At the GGA-PBE level, In4PN3 (#215) (remark: doubtful) shows a Voigt–Reuss–Hill shear modulus of 38.73 GPa, a modulus of elasticity (Hill average) of 102.7 GPa, a c11 of 130.4 GPa, a c12 of 82.18 GPa, a c44 of 53.23 GPa and a VRH Poisson's ratio of 0.326.